{"compound": "Si-O bond breaking by F⁻ in the water-solvated Si(CH₃)(OH)₂-OSiH₃ cluster model of a low-dielectric-constant organosilicate", "system": "1 additional explicit water molecule(s), etchant 1 mol/L, associative pathway", "method": "B3LYP-D4/C-PCM", "remark": "this method missed its lab check; with so few waters the barrier may be far off", "Gibbs energy rise at 25 °C (between the two points that set ωB97M-V's barrier) [kJ/mol]": 59.8}
{"compound": "decomposition of adsorbed Al(CH₃)₃Cl to adsorbed Al(CH₃)₂Cl and adsorbed CH₃ on the W(110) surface", "method": "harmonic transition-state theory on RPBE//rev-vdW-DF2", "remark": "a bond is so stretched that an adsorbate may be little more than its pieces", "log10 of the forward rate constant in s⁻¹ (200 °C)": 12.3, "log10 of the forward rate constant in s⁻¹ (300 °C)": 12.3, "log10 of the forward rate constant in s⁻¹ (400 °C)": 12.4}
{"compound": "gaseous MoCl5(NHtBu)", "system": "name: (tert-butylamido)pentachloromolybdenum", "method": "PBE0-D3(BJ)//ωB97X-D3(BJ)", "remark": "not checked against measurements; the neutral has a lower form; this method's vertical and adiabatic electronic energies are in an impossible order, so at least one is poor", "adiabatic electron affinity (the anion is in loosely held pieces) [eV]": 4.91}
{"compound": "Mo(211) surface carrying 2.1 adsorbed sulfur atoms per nm², with no termination before adsorption", "system": "A = 0.97 nm² per surface cell", "method": "rev-vdW-DF2//r2SCAN+rVV10", "remark": "r2SCAN+rVV10 missed its lab check on level shifts; r2SCAN+rVV10's magnetism here may be an artefact", "work function [eV]": 4.49, "change in work function from the unmodified surface [eV]": 0.14}
{"compound": "atomic P adsorbate on the Ni₂Al₃(101̄1) surface with Al termination", "method": "RPBE//rev-vdW-DF2", "remark": "the same calculation in rev-vdW-DF2 missed its lab check", "formation energy (against PH3(g) and H2(g)) [eV]": -1.81}
{"compound": "gas-phase insertion TaH3Cp2 + GeH2 → TaH2(GeH3)Cp2", "method": "r2SCAN-D4//ωB97X-D3(BJ)", "remark": "the same calculation in ωB97M-V missed its lab check on transition metals' reaction enthalpies", "reaction enthalpy at 298 K [kJ/mol]": -223.1}
{"compound": "SiCl₄* → SiCl₃* + Cl* on the Si-terminated tetragonal MoSi₂(112) surface with 2.4 (CH₃)₃CN/nm² preadsorbed", "system": "lateral cell area: 1.65 nm²", "method": "harmonic transition-state theory on rev-vdW-DF2", "remark": "this method missed its lab check on clean surfaces' barriers; the barrier may be too high, as the path starts above the reactants' lowest state; the surface itself rearranges; the layer rearranges into a higher form than its reference, and a lower one may exist; the barrier may be too low, as DFT didn't follow the whole path; may be too fast, as any rise to the separated fragments isn't counted", "log10 of the forward rate constant in s⁻¹ (200 °C)": -4.0, "log10 of the forward rate constant in s⁻¹ (300 °C)": -0.9, "log10 of the forward rate constant in s⁻¹ (400 °C)": 1.2, "log10 of the reaction probability per collision from the gas (300 °C, if the layer doesn't block it)": -13.5}
{"compound": "diamond cubic Si", "space_group": "Fd-3m", "system": "Sb on Si's site next to Se on Si's site, in its lowest form at each charge", "method": "DD-r2SCAN", "remark": "the pair may not be bound", "lowest principal value of the elastic dipole (positive if it expands the crystal) (charge +2, Fermi level at the valence band top) [eV]": 8.9, "middle principal value of the elastic dipole (positive if it expands the crystal) (charge +2, Fermi level at the valence band top) [eV]": 8.9, "highest principal value of the elastic dipole (positive if it expands the crystal) (charge +2, Fermi level at the valence band top) [eV]": 16.1}
{"compound": "CoCp(CO)2 adsorbed on amorphous HfO2 with 6.7 F per nm²", "system": "not dissociated, surface concentration 0.84E14 cm-2", "method": "r2SCAN+rVV10", "remark": "one small patch, and a learned potential made the glass; the surface is metastable, as it has a lower form", "shortest bond from adsorbate Co to surface Hf [Å]": 3.37, "shortest bond from adsorbate O to surface Hf [Å]": 2.48, "largest change in Co-C bond length on adsorption [Å]": 0.036, "largest change in C-C bond length on adsorption [Å]": 0.015, "largest change in C-O bond length on adsorption [Å]": 0.014}
{"compound": "α-cristobalite SiO2(101) with 4.9 single silanols per nm²", "system": "reaction O-WF4(OH)* + H2O → O-WF3(OH)2* + HF (co-reactant's ligand exchange; following O-H* + WF6 → O-WF5* + HF and then O-WF5* + H2O → O-WF4(OH)* + HF; the grafted W is bonded to one O of the surface), 1.63 nm² cell", "method": "transition-state theory on HSE06-D3(BJ)//r2SCAN+rVV10", "remark": "r2SCAN+rVV10 missed its lab check on barriers", "log10 of the rate constant of crossing the barrier in s⁻¹ (from the adsorbed state, 300 °C)": 0.9, "log10 of the rate constant of crossing the barrier in s⁻¹ (from the adsorbed state, 400 °C)": 2.6}
{"compound": "Al(111) with no preadsorbed species", "system": "band of the antisymmetric N-C stretch of CH3 bonded to N (mixed with the rock of CH3 bonded to N; the lower in wavenumber of 2 such; one mode per cell) at the reacting site after the step SiMe3* → SiMe2* + Me* (earlier: SiMe3(NMe2) dissociates at its bond to NMe2), A_cell = 1.1 nm²", "method": "PBEsol", "remark": "such values missed their lab check in r2SCAN+rVV10; the product may have lower forms", "harmonic wavenumber [cm-1]": 1012}
{"compound": "oxygen at an interstitial site near the junction of monoclinic-phase HfO₂(001) and amorphous SiO₂", "system": "2.3 Å into the monoclinic HfO2 from interface 2, bonded to 3 Hf at charge 0, bonded to 3 Hf at charge -2", "method": "TASK", "remark": "one site in one model; a metastable level in HSE06; the defect moves or rebonds away from this site; its depth differs with its charge; the same calculation in HSE06 missed its lab check", "transition level above valence band of monoclinic HfO2 (-1/-2) [eV]": 1.51}
{"compound": "amorphous In-Ga-Zn oxide (In:Ga:Zn = 1:4:1)", "system": "O vacancy (charge +1; the missing O was bonded to 1 Ga and 2 Zn; nearest metals Zn at 1.6 Å, Ga at 2.0 Å, Zn at 2.2 Å, Ga at 3.2 Å and In at 3.6 Å)", "method": "HSE06", "remark": "not checked against measurements; a learned potential made the glass", "energy relative to the mean of the two neighbouring charge states (positive if this form is never stable) [eV]": 1.13}
{"compound": "Mo(NH₂)(CO)₄* → Mo(CO)₄* + NH₂* on the Mo/N-terminated β-Mo₂N(001) surface", "method": "harmonic transition-state theory on rev-vdW-DF2", "remark": "this method missed its lab check on barriers; a ligand is bound by another atom than usual", "log10 of the forward rate constant in s⁻¹ (200 °C)": 5.1, "log10 of the forward rate constant in s⁻¹ (300 °C)": 6.5, "log10 of the forward rate constant in s⁻¹ (400 °C)": 7.6}
{"compound": "wurtzite GaN", "space_group": "P63mc", "system": "Sc on Ga's site next to a vacancy of Ga, charge -1, spin 1, about Cs symmetry, nucleus: Ga with 4 N at 1.85 to 1.98 Å, 3.31 Å from the atom with the most spin, mean of 2 alike", "method": "DD-PBE0 on HSE06 geometries", "remark": "the isotropic part lacks core polarization", "isotropic ⁶⁹Ga hyperfine coupling a [MHz]": -6.65, "axial ⁶⁹Ga hyperfine coupling b (A∥ = a + 2b) [MHz]": -0.25}
{"compound": "vitreous Ta₃N₅", "system": "one N2 molecule, deepest energy well in a single cell, centered 2.54 Å from the closest atom of the undisturbed matrix, with a closest contact of 2.33 Å between N and Ta", "method": "rev-vdW-DF2 on r2SCAN+rVV10 geometries", "remark": "not checked against measurements; a learned potential made the glass; bonds of the glass change; for the intact gas, which may also react with the glass", "solution energy (from the free gas, negative if bound) [eV]": 0.80}
{"compound": "reaction Ru(C2H5)Cp(CO)2* → Ru(CH3CH)Cp(CO)2* + H* on C₂H₅-precovered Ru(0001) (5.0 nm⁻²)", "system": "lateral cell area: 1.59 nm²", "method": "r2SCAN+rVV10//rev-vdW-DF2", "remark": "the same calculation in rev-vdW-DF2 missed its lab check on clean surfaces' barriers; the layer rearranges into a higher form than its reference, and a lower one may exist; the search may have missed a lower arrangement of the layer; it binds differently on the clean surface", "energy of the transition state less that on the clean surface, both relative to the gas [eV]": 2.01}
{"compound": "interstitial oxygen in amorphous indium gallium zinc oxide (In:Ga:Zn = 2:1:2)", "method": "r2SCAN", "remark": "a learned potential made the glass; not checked against measurements; it may sooner change its charge at most sites; a lower hop is often missed", "standard deviation over sites of the lowest single-hop barrier (charge 0, the O-O bond passes to another pair of O) [eV]": 0.14}
{"compound": "wurtzite AlN", "system": "Ti(Al), M_tot = 0 μ_B at q = +1, M_tot = 1 μ_B at q = 0", "method": "r2SCAN", "remark": "such values missed their lab check", "emission width at 0 K (electron capture at charge +1) [eV]": 0.59, "emission width at 0 K (hole capture at charge 0) [eV]": 0.59}
{"compound": "near-interface Ga vacancy in a pseudomorphic Al₀.₂₅Ga₀.₇₅N/GaN(0001) heterostructure", "system": "Ga-polar (0001) GaN/Al₀.₂₅Ga₀.₇₅N interface 1, 1.6 Å into the Al₀.₂₅Ga₀.₇₅N, site with 4 N bonds", "method": "HISS", "remark": "one site in one model; a metastable level in HSE06; the defect moves or rebonds away from this site; the same calculation in HSE06 missed its lab check", "transition level above valence band of GaN (+3/+2) [eV]": 1.34}
{"compound": "monoclinic O₂Zr", "space_group": "P2₁/c", "system": "nearest-neighbor Oᵢ–Hf(Zr) pair, charge -1, spin 1/2, about C1 symmetry, nucleus: Zr with 8 O at 2.07 to 2.33 Å, 2.11 Å from the atom with the most spin", "method": "DD-PBE0 on HSE06 geometries", "remark": "this charge is never the stable one; the isotropic part lacks core polarization", "axial ⁹¹Zr hyperfine coupling b (A∥ = a + 2b) [MHz]": 0.34}
{"compound": "rutile GeO₂", "space_group": "P4₂/mnm", "system": "nearest-neighbor Hᵢ–As(Ge) pair, charge +1, spin 1/2, about C1 symmetry, nucleus: Ge with 6 O at 1.85 to 1.91 Å, 3.41 Å from the atom with the most spin", "method": "HSE06", "remark": "this charge is never the stable one; the isotropic part lacks core polarization", "isotropic ⁷³Ge hyperfine coupling a [MHz]": -15.3, "axial ⁷³Ge hyperfine coupling b (A∥ = a + 2b) [MHz]": -0.38}
{"compound": "hydroxylated wurtzite ZnO(101̄0) with 3.0 terminal OH, 3.0 bridging OH and 3.0 H₂O per nm²", "system": "reaction O-H* + BCl3 → O-BCl2* + HCl (first ligand exchange), lateral cell area of 1.34 nm²", "method": "r2SCAN+rVV10", "remark": "other bonds change too; the saddle covers only part of the step", "zero-point correction to the activation barrier (from the adsorbed state) [eV]": 0.01, "zero-point correction to the transition-state energy (relative to the separated reactants) [eV]": 0.02}
{"compound": "a free-standing (010) film of 6 cation layers cut from polar orthorhombic (Pca21) Hf0.5Zr0.5O2", "system": "polar axis c, Hf and Zr in alternate planes, 2×1 cell, bare, doped with 1 Sr for Hf and 1 O vacancy per 53 Å² cell, dopants in the middle layers", "method": "r2SCAN+rVV10", "remark": "not checked against measurements; includes a lasting rearrangement of the host; the k-mesh can miss a band edge", "ionisation energy (face with the higher vacuum level) [eV]": 8.06, "ionisation energy (face with the lower vacuum level) [eV]": 6.77, "electron affinity (face with the higher vacuum level) [eV]": 4.77, "electron affinity (face with the lower vacuum level) [eV]": 3.48, "calculated band gap (counting any surface states) [eV]": 3.29}
{"compound": "ferroelectric orthorhombic (Pca2_1) Hf₀.₅Zr₀.₅O₂(111) sandwiched between short-circuited Rh(111) electrodes", "system": "6 cation planes thick, ordered alloy, fcc Rh strained to fit the film, abrupt single-domain model, polarization counted from cubic fluorite, with 1 O added for each outermost cation at its top interface, polarized away from the top interface", "method": "TASK on r2SCAN+rVV10 geometries", "remark": "not checked against measurements", "out-of-plane electric field in the film (negative if it opposes the polarization) [MV/cm]": -5.3}
{"compound": "interstitial H near the interfaces of ZrO₂ over SiO₂ on Si(001)", "system": "d = 0.7 Å into a-SiO₂ from the first SiO₂/ZrO₂ interface (interface 2), 1×O in the +1 state, 1×Si in the -1 state", "method": "HSE06", "remark": "one site in one model; includes a wider rearrangement of the stack; its depth differs with its charge; this method missed its lab check", "transition level above valence band of Si (+1/-1) [eV]": 0.38, "transition level below conduction band of Si (+1/-1) [eV]": 0.75, "transition level above valence band of amorphous SiO2 (+1/-1) [eV]": 3.90, "transition level below conduction band of amorphous SiO2 (+1/-1) [eV]": 3.57, "transition level above valence band of amorphous ZrO2 (+1/-1) [eV]": 3.47, "transition level below conduction band of amorphous ZrO2 (+1/-1) [eV]": 1.60}
{"compound": "reaction Rh(C2H4)2(Cp)* → Rh(C2H4)(Cp)* + C2H4* on Rh(100)", "method": "optB88-vdW//rev-vdW-DF2", "remark": "this method puts whole depositions too far uphill; an adsorbate's ring lies on the surface, and has nearly left its metal; a bond is so stretched that an adsorbate may be little more than its pieces; a pose with a barely broken bond is lower", "reaction energy (each species adsorbed separately) [eV]": -0.99}
{"compound": "germanium (100)-(2×1) with a single iodine on each dimer atom", "system": "etch step (*Ge)2(*GeI)GeI + I(g) → (*Ge)2GeI2 + *GeI• (I• breaking the Ge-Ge dimer bond), A = 1.28 nm² per surface cell", "method": "r2SCAN+rVV10", "remark": "this method missed its lab check on barriers; a barrierless path may exist; its electronic state is in doubt; semilocal DFT tends to lower or remove radicals' barriers", "activation barrier (from the adsorbed state) [eV]": 0.79, "overall barrier (largest rise from any state to a later one) [eV]": 0.79}
{"compound": "bare (111)-oriented nickel surface", "system": "ordered monolayer of the thiol C18H38S (R-SH → RS* + ½ H2, R = octadecyl)", "method": "rev-vdW-DF2", "remark": "not checked against measurements; a small difference, which magnifies errors", "reaction energy per added molecule (on going from 3.85 to 4.81 per nm², negative if favourable) [eV]": -3.1, "reaction energy per added molecule (on going from 4.81 to 5.50 per nm², negative if favourable) [eV]": -3.2}
{"compound": "the reaction Ru(tmm)(CO)3* → Ru(tmm)(CO)2* + CO* on Al-terminated RuAl(100) precovered with 3.1 CH3CH(CH2)CH3 per nm²", "system": "1.61 nm² cell, tmm: trimethylenemethane", "method": "harmonic transition-state theory on rev-vdW-DF2", "remark": "this method missed its lab check on clean surfaces' barriers; may be too fast, as any rise to the separated fragments isn't counted", "log10 of the forward rate constant in s⁻¹ (200 °C)": 7.2, "log10 of the forward rate constant in s⁻¹ (300 °C)": 7.9, "log10 of the forward rate constant in s⁻¹ (400 °C)": 8.4}
{"compound": "In on Al's site near the interface of amorphous Al2O3 on amorphous InGaZn4O7", "system": "5.1 Å into the amorphous Al2O3 from interface 2, at a site bonded to 5 O", "method": "HSE06", "remark": "one site in one model; shallow levels aren't counted", "stable charge across the gap of amorphous InGaZn4O7 [e]": 0.00}
{"compound": "amorphous ternary oxide containing indium and zinc in a mole ratio of 1 to 1", "system": "In atom (bonded to 5 O at 2.04 to 2.22 Å), undefected host, quenched structure no. 6", "method": "HSE06 on r2SCAN geometries", "remark": "such values missed their lab check, which had only other elements; a learned potential made the glass", "quadrupole coupling C_Q of ¹¹⁵In [MHz]": -286}